Calculated properties

* gas-phase ligand-exchange reaction TaH2I3 + AlH3 → TaH3I2 + AlH2I: PW6B95-D3(BJ)//ωB97X-D3(BJ) (remark: not checked against measurements) enthalpy change of the reaction at 298 K 10.4 kJ mol⁻¹
* amorphous HfSiO4, reaction Si-O + NH3 → Si-NH2 + H-O of one molecule with one Si-O bond, at one 1.62 Å bond picked as typical, with the attacked Si bonded to 4 O, and the leaving O to 2 Si at an angle of 133° to the bond: r2SCAN+rVV10 (remark: a learned potential made the glass; other bonds change too; the search may have missed a lower form) ZPE correction to the reaction energy (from the gas-phase molecule and pristine glass) 0.15 eV
* Ca-Hf co-doped wurtzite GaN with 8.33% Ca and 8.33% Hf on the cation sites, (0001) film at -2% biaxial strain, one quasi-random Ga40Ca4Hf4N48 cell, lowest unconstrained path found for polarization reversal in 48 formula units: HSE06 on r2SCAN+rVV10 geometries theoretical band-gap energy (at the transition state) 2.65 eV
* Si(OH)3-H + ClO⁻ reaction (Si–H oxidation in water), 3 further explicit waters, etchant at 1 mol/L, multistep oxidation: DLPNO-CCSD(T)/CBS//B3LYP-D4 plus ωB97M-V/SMD solvation (remark: this method missed its lab check) Gibbs free energy of the reactant complex relative to the separated reactants at 25 °C 13.5 kJ mol⁻¹, Gibbs energy of activation Δ‡G for TS1 measured from the isolated reactants (formation of the Si-O bond, 25 °C) 37.9 kJ mol⁻¹, ΔG of the adduct intermediate with respect to the separate reactants at 25 °C 32.8 kJ mol⁻¹, free energy of the second transition state with respect to the isolated reactants, H–O bond making, Si–H bond breaking and O–Cl bond breaking, 25 °C 70.3 kJ mol⁻¹, Gibbs energy ΔG of the post-reactive complex relative to the reactants at infinite separation (25 °C) -425.7 kJ mol⁻¹
* α-quartz GeO2 (space group P3121), Al on Ge's site next to N on O's site, charge 0, spin 1, about C1 symmetry, nucleus: O with 2 Ge at 1.74 Å, 3.05 Å from the atom with the most spin: r2SCAN on HSE06 geometries electric quadrupole interaction constant eQV_zz/h of O-17 -7.29 MHz, Voronoi spin population of the atom 0.013 electrons
* bare (010) face of beta-Ga2O3, reacted WF6 (split into F5W (on Ga and O) and F (on Ga)), coverage 0.73 per nm²: r2SCAN on r2SCAN+rVV10 geometries (remark: the surface is metastable, as it has a lower form; other products may be lower) change in vacuum level on adsorption (after minus before) 0.84 eV
* GaInZnO4 (space group R3m, no. 160), Be_Zn, ordered model, neutral, 1e20 defects/cm³: r2SCAN + T-matrix and Boltzmann transport (remark: this method missed its lab check; the real, disordered material conducts heat much less well) κph(300 K) along c 16.1 W/m-K
* isolated Pt adatom on Ti(0001) under 1.5% biaxial tensile strain: PBEsol (remark: the same calculation in r2SCAN+rVV10 missed its lab check on metal adatoms) energy change on adsorbing an isolated atom on the surface (negative if bound) -7.900 eV